Calculated properties

Calculations on Ga4NP2As in I-42m ([110], [001] shear strain component = +5.4%) with hybrid DFT (HSE06) (remark: without LO-TO splitting) yield a highest optical phonon frequency at Γ of 565 cm-1.
Calculations on Zn3HgS2Se2 in R3m with Stillinger-Weber (force field) yield an elastic stiffness c44 of 28.41 GPa, a Poisson's ratio (Hill) of 0.321, a vL (polycrystal) of 4.459 km/s, a transverse wave speed cT in a polycrystalline solid of 2.287 km/s and a Debye temperature ΘD from the average sound velocity of 269.5 K.
Calculations on GeSi2 in I-4m2 (+1.2% uniaxial strain parallel to [001]) with DFT (LDA) yield a strain energy of 1.056 meV per atom and a longitudinal stress in uniaxial tension (+) or compression (−) of 1.399 GPa.
Calculations on IrInO4 in I41md with r2SCAN+D3(BJ)-ATM+SOC yield a computed electronic band gap of 0.00 eV.